Computed values

Task: estimate the transition-state theory on rev-vdW-DF2//r2SCAN+rVV10 result for the reaction Mo(MeCp)(CO)2(NO) → Mo(MeCp)(CO)(NO)* + CO (Mo(MeCp)(CO)2(NO) = dicarbonyl(methylcyclopentadienyl)(nitrosyl)molybdenum) at a full inhibitor layer of acetic acid (bound by AcOH + OH* → C2H3O2* + H2O; 3.4 per nm²) on a-SiO₂ slab with 4.1 surface OH per nm² (cell footprint 1.45 nm², gas pressure set to 10 Pa) (remark: not checked against measurements; an unconfirmed saddle; one patch of a glass that a learned potential made; the slab has a lower form; with estimated vibrations).
Answer: log k (base 10, k in s⁻¹) for the surface reaction from the adsorbed state at 250 °C -7.3

Task: estimate the transition-state theory on HSE06-D3(BJ)//r2SCAN+rVV10 result for the reaction O-H* + Hf(MeCp)2Me2 → O-Hf(MeCp)2Me* + CH4 (Hf(MeCp)2Me2 = dimethylbis(methylcyclopentadienyl)hafnium) at a full inhibitor layer of acetylacetone (enol) (bound by Hacac + OH* → C5H7O2* + H2O; 3.3 per nm²) on a-HfO₂ slab with 6.7 surface OH per nm² (cell footprint 1.19 nm², gas pressure set to 10 Pa) (remark: not checked against measurements; from a constrained structure, not a true saddle; one patch of a glass that a learned potential made; with estimated vibrations).
Answer: log k (base 10, k in s⁻¹) for the surface reaction from the adsorbed state at 250 °C -24.4